{"formula": "Ti₃ZrO₈", "sg": "Cm", "case": "at 5 GPa", "xc": "GGA-PBEsol", "remark": "doubtful", "orientationally averaged effective hole mass (harmonic average) [m_e]": 3.247}
{"formula": "Zn₂CdMgO₄", "sg": "Amm2", "case": "+2.4% biaxial strain in the (001) plane", "xc": "MS2", "orientationally averaged effective hole mass (harmonic average) [m_e]": 0.497}